{"compound": "bare Si(001) slab with the (2×1) reconstruction", "system": "band of the antisymmetric Si-C stretch of C bonded to four Si (mixed with the bend of SiH bonded to C and two Si; skeletal bend at C bonded to four Si; one mode per cell) at the reacting site after the step SiH2Cl2(g) → SiHCl2* + H* (at the two atoms of one dimer (bare Si and bare C)), 2.4 nm² per periodic cell", "method": "GGA-PBEsol", "remark": "the product may have lower forms", "mean length of the bonds involved in the stretch [Å]": 1.959}
{"compound": "a-Si3N4 surface at coverages of 4.3 nm⁻² for NH2 and 4.3 nm⁻² for NH", "system": "etch step (*N)3SiF + HF(g) + HF(g) → (*N)2SiF2 + *NH + HF(g) (HF breaking the Si-N back bond, with a second HF as the proton's relay), at the Si atom initially bonded to one F (1.61 Å) and three N (1.74, 1.74, 1.75 Å), 1.74 Å bond cleaved, 1.16 nm² surface cell", "method": "RPBE//r2SCAN+rVV10", "remark": "r2SCAN+rVV10 missed its lab check on barriers; a barrierless path may exist; a higher saddle may lie on the way; a lower path may exist; its edge-sharing tetrahedra may be unusually reactive; one patch of a glass that a learned potential made; one site of one small amorphous model; the surface is metastable, as it has a lower form", "transition-state energy relative to the separated reactants [eV]": 1.16, "transition-state energy relative to the adsorbed products [eV]": 1.88}